DFT results

- Al2CuCo (Fm-3m), (110) surface plane, 4.1 Å film: GGA-PBEsol theoretical VBM–CBM gap 0.00 eV
- Cs2NiBr5 (I4mm), (100) surface, 7.5 Å film: PBEsol+DMFT theoretical VBM–CBM gap 0.40 eV
- RuSr2H6 (Fm-3m), (110) surface plane, 5.3 Å film: TPSS theoretical VBM–CBM gap 2.26 eV
- pyrite-type magnesium ditelluride, (110) surface plane, 12.4 Å film: r²SCAN theoretical VBM–CBM gap 1.21 eV
- Al6Ga2Co (Immm): HSE theoretical VBM–CBM gap 0.00 eV
- AlNaSe2 (I-42d): MVS theoretical VBM–CBM gap 4.16 eV
- InAgAu (P4/nmm), (001) surface plane, 8.7 Å film: HSE theoretical VBM–CBM gap 0.00 eV
- CuNiZrSi2 (I-4m2), (100) surface plane, 7.4 Å film: r²SCAN theoretical VBM–CBM gap 0.00 eV
- ordered Cs0.6Rb0.4I (C2/m), (100) surface plane, 7.6 Å film: LDA theoretical VBM–CBM gap 2.54 eV
- Sn2CdPbSe4 (Pmmm): GGA-PBEsol theoretical VBM–CBM gap 0.00 eV
- YHBrI (R3m): rSCAN theoretical VBM–CBM gap 3.54 eV
- MoWSe2Te2 (C2/m): r2SCAN+D3(BJ) theoretical VBM–CBM gap 0.67 eV